{"formula": "rutile TiO2 with 2 Al for Ti and 1 O vacancy in 8 formula units", "case": "lowest arrangement found, (001) film at -1% biaxial strain, space group Cm, the ideal rutile cell's axes a ≤ b", "xc": "PBEsol on r2SCAN+rVV10 geometries", "remark": "not checked against measurements", "mean Born effective charge of Al along a [e]": 3.45, "mean Born effective charge of Al along b [e]": 3.45, "mean Born effective charge of Al along c [e]": 3.49, "mean Born effective charge of Ti along a [e]": 5.29, "mean Born effective charge of Ti along b [e]": 5.29, "mean Born effective charge of Ti along c [e]": 6.38}